Calculated properties

rev-vdW-DF2 predicts that the band of the Si-H stretch of SiH bonded to Si (one mode per cell) at the reacting site after the step SiH2Cl* → SiH* + HCl(g) (at two bonded surface atoms (Si-SiH2Cl and Si-H)) on otherwise H-saturated Si(110) surface (computational cell 1.3 nm² in area) (remark: the product may have lower forms) has an average length of the stretching bonds of 1.539 Å.